DFT results

Al2O3 (amorphous, 7.2 surface OH per nm²), surface O atom (bonded to H and Al; level with the surface's top heavy atom; one of 2 alike) by r2SCAN ΔSCF on r2SCAN+rVV10 geometries (remark: one small patch, and a learned potential made the glass; the surface is metastable, as it has a lower form) => O 1s core-electron binding energy (CEBE) relative to vacuum after calibration to a single measured line 536.31 eV, O 1s core-level shift with respect to the substrate line 0.28 eV, initial-state component of the O 1s binding energy shift with respect to the substrate line -0.87 eV, final-state (screening) contribution to the O 1s binding energy shift from the substrate line 1.15 eV
InGaZnO4 (amorphous, 6.9 surface OH per nm²), surface O atom (bonded to Zn and Ga, and to Ga of the adsorbate; 0.6 Å below the adsorbate-free surface's top heavy atom) beside the adsorbed product of the step O-GaEt2* + H2O → O-GaEt(OH)* + C2H6 (earlier: GaEt3 binds at O-H and loses Et as C2H6), adsorbed at an areal density of 0.86/nm² by HSE06 ΔSCF on r2SCAN+rVV10 geometries (remark: its lab check passed, but had no case like this; one small patch, and a learned potential made the glass; the surface is metastable, as it has a lower form; the product may have lower forms) => O 1s BE (vs. E_vac of the adsorbate-free surface, one-point calibration to experiment) 535.03 eV, O 1s core-level shift with respect to the substrate line 0.49 eV
α-cristobalite SiO2(101) with 4.9 Q³ silanols/nm², O atom (in C3H8AlO2; bonded to C and Al; accepting an H bond from O) of the adsorbed product of the step O-AlMe(OiPr)* + H2O → O-Al(OH)(OiPr)* + CH4 (earlier: AlMe2(OiPr) monomer binds at O-H and loses Me as CH4), adsorbed at an areal density of 0.61/nm² by PBEsol ΔSCF on r2SCAN+rVV10 geometries (remark: its lab check passed, but had no case like this; the product may have lower forms) => O 1s BE (vs. E_vac of the adsorbate-free surface, one-point calibration to experiment) 536.97 eV, O 1s core-level shift with respect to the substrate line -0.97 eV
bare monoclinic HfO2(-111), surface O atom (bonded to 3 Hf, and to Si of the adsorbate; 0.2 Å below the adsorbate-free surface's top heavy atom) beside reacted Si2Cl6 (split into Cl4Si2 (on Hf and O) and 2 × Cl (on Hf)), coverage 0.76 per nm² by HSE06 ΔSCF on r2SCAN+rVV10 geometries (remark: its lab check passed, but had no case like this; other products may be lower) => O 1s BE (vs. E_vac of the adsorbate-free surface, one-point calibration to experiment) 537.38 eV, O 1s core-level shift with respect to the substrate line 1.90 eV
gaseous 4-methylamino-3-penten-2-one (Hacnac), O atom (bonded to C; accepting an H bond from N), in the isolated-molecule limit by PBEsol ΔSCF on r2SCAN+rVV10 geometries => O 1s core-electron binding energy (CEBE) relative to vacuum after calibration to a single measured line 536.19 eV, shift in O 1s core ionisation energy relative to oxygen attached to 2 H in H2O gas -3.71 eV
0.25 ML O(fcc)/Ir(111)-(2×2), surface O atom (bonded to Ir, and to W of the adsorbate; 0.8 Å above the adsorbate-free surface's top heavy atom) beside intact adsorbed WF6, adsorbed at an areal density of 0.98/nm² by PBEsol ΔSCF on r2SCAN+rVV10 geometries (remark: its lab check passed, but had no case like this; partly dissociated, with a bond stretched by over 18%; a bond of the surface opens) => BE(O 1s) relative to the Fermi edge with single-line experimental calibration 530.38 eV
pristine (001) facet of anatase TiO2, surface O atom (bonded to 2 Ti; level with the surface's top heavy atom; one of 9 alike) by PBEsol ΔSCF on r2SCAN+rVV10 geometries (remark: the real surface's full reconstruction is left out) => O 1s core-electron binding energy (CEBE) relative to vacuum after calibration to a single measured line 534.65 eV, O 1s core-level shift with respect to the substrate line -0.59 eV